a free-standing (110) film of 8 cation layers cut from monoclinic (P21/c) Hf0.5Zr0.5O2 (Hf and Zr in alternate planes, with 1 × (O replaced by 2 F) on each face per 38 Å² cell) was studied in r²SCAN+rVV10 (remark: not checked against measurements), where its average Bader charge on the cations of cation plane 1, counting from the surface of higher vacuum energy equals 2.66 e, its average Bader charge on the cations of cation plane 2, counting from the surface of higher vacuum energy equals 2.67 e, its average Bader charge on the cations of cation plane 3, counting from the surface of higher vacuum energy equals 2.66 e, its average Bader charge on the cations of cation plane 4, counting from the surface of higher vacuum energy equals 2.66 e, its average Bader charge on the cations of cation plane 5, counting from the surface of higher vacuum energy equals 2.66 e and its average Bader charge on the cations of cation plane 6, counting from the surface of higher vacuum energy equals 2.66 e.